DFT results

compound; space group; system; method; remark; result; measured
GaInAsSb (010) surface; Cm; 10.8 Å thick layer; PBEsol; -; ionization potential 4.72 eV; -
cubic BaSnO3; Pm-3m; Ti substituting for Ba, 1 in 7; DD-r²SCANH; doubtful: the moment doesn't fit the electron count, so bands are partly filled on this k-mesh; "calculated widest gap near the Fermi level 2.669 eV; calculated gap between filled and empty levels 0.000 eV; net spin moment of the cell 1.75 μB; largest spin moment on one atom 1.177 μB"; undoped BaSnO3 (perovskite, Pm-3m): band gap = 3.1 eV
2H-NbS2; -; substitutional Bi impurity at the S site, 1/16 substitution; r²SCAN+SOC; doubtful: it includes the strain energy of another functional's geometry; substitution energy 1.92 eV; -
AlB2; P6/mmm; Co substituting for Al, 1 in 18; LDA; doubtful: it includes the strain energy of another functional's geometry; substitution energy 0.23 eV; -
Rh4Zr4Sb3As; P-43m; -; LDA; -; hole mass (harmonic mean over directions) 0.414 m_e; -
In4Pd4Mg5; P-1; -; PBEsol; -; density of states within about 0.4 eV of the Fermi level 0.277 states/eV per atom; -
TiZrN; C2/m; -; r2SCAN; -; shortest distance between two atoms 2.075 Å; -
Sn4Ni3IrSr2; P-4m2; substitutional Pd impurity at the Ni site (4-fold site), 1/12 substitution; r2SCAN; -; density of states within about 0.4 eV of the Fermi level 0.574 states/eV per atom; -
Mg2GaAl3O8; R3m; P substituting for O (next to 3 Al and 1 Mg), 1 in 32; vdW-DF2; doubtful: it includes the strain energy of another functional's geometry; substitution energy 9.04 eV; -
AlInScY (110) surface; F-43m; 10.0 Å thick layer; PBEsol; -; density of states within about 0.2 eV of the Fermi level 0.682 states/eV per atom; -
LaInSe3; P21/m; -; SCAN; doubtful: it includes the strain energy of another functional's geometry; formation energy -1.40 eV/atom; -
MoTa2HfC3; R3m; -; SevenNet-l3i5 (machine-learned potential); without LO-TO splitting; highest zone-center phonon 657 cm-1; -